WMoCo (P3m1) by PBEsol → electronic DOS in a window of about ±0.2 eV centered on the Fermi energy 1.006 states/eV per atom, average Fermi velocity 3.727 10⁵ m/s, spin polarization near EF 3.63 %, largest on-site spin moment 0.798 μB
TiNb3Ga4 (Pmm2) by r2SCAN → electronic DOS in a window of about ±0.2 eV centered on the Fermi energy 0.382 states/eV per atom
tetragonal zinc germanium arsenide (P-4m2, tetragonal) by PBEsol+D3 → electronic DOS in a window of about ±0.2 eV centered on the Fermi energy 0.056 states/eV per atom
orthorhombic TiMoGe4 (F222, orthorhombic) by r2SCAN → electronic DOS in a window of about ±0.2 eV centered on the Fermi energy 0.416 states/eV per atom
rhombohedral LaMnP2 (R-3m, rhombohedral) by HSE06 → electronic DOS in a window of about ±0.2 eV centered on the Fermi energy 0.472 states/eV per atom, spin polarization near EF 75.06 %, largest on-site spin moment 4.113 μB
tetragonal CaPdGa2Ge (I4mm, tetragonal) by HSE06 → electronic DOS in a window of about ±0.2 eV centered on the Fermi energy 0.219 states/eV per atom
tetragonal Ag5CoAl4 (P4/mmm, tetragonal) by r2SCAN → electronic DOS in a window of about ±0.2 eV centered on the Fermi energy 0.427 states/eV per atom, spin polarization near EF -23.83 %, largest on-site spin moment 1.819 μB
hexagonal NaMg5 (P6/mmm, hexagonal) by PBEsol+SOC → electronic DOS in a window of about ±0.2 eV centered on the Fermi energy 0.402 states/eV per atom